Calculated properties

When Y<sub>3</sub>CoSi<sub>2</sub> in Pnma, #62 is calculated with r2SCAN meta-GGA, the NN Co–Si separation is 2.39 angstrom, the NN Y–Co separation is 2.79 angstrom and the NN Y–Si separation is 2.92 angstrom.

We ran r2SCAN meta-GGA on MgNi<sub>2</sub>Al in P4/mmm, #123 and found that its NN Ni–Al separation is 2.45 angstrom and its NN Mg–Ni separation is 2.66 angstrom.